formula  system  theory  remark  (+5/+3) charge transition level above the VBM of amorphous InGaZnO₄ [eV]  (+5/+2) charge transition level above the VBM of amorphous InGaZnO₄ [eV]
N substituting for O near the a-Al₂O₃/a-InGaZnO₄ interface  6.5 Å deep in a-InGaZnO₄, measured from interface 1  TASK  one site in one model; includes a wider rearrangement of the stack; an unsure charge correction; its depth differs with its charge; the same calculation in HSE06 missed its lab check  1.07  1.24